{"formula": "gadolinium mercury oxide (Gd2HgO4)", "sg": "C2/m, No. 12", "xc": "DFT-r2SCAN", "remark": "the magnetic order is undecided", "magnetic moment [μB per atom]": 0.0}
{"formula": "scandium titanium nitride (Sc3TiN4)", "sg": "Cmmm, No. 65", "xc": "DFT-r2SCAN", "magnetic moment [μB per atom]": 0.0}
{"formula": "lanthanum bismuth oxide (La3BiO6)", "sg": "I2_13, No. 199", "xc": "DFT-r2SCAN", "magnetic moment [μB per atom]": 0.0}
{"formula": "Cu4TiS4", "sg": "I-42m", "xc": "r²SCANh", "magnetic moment [μB per atom]": 0.0}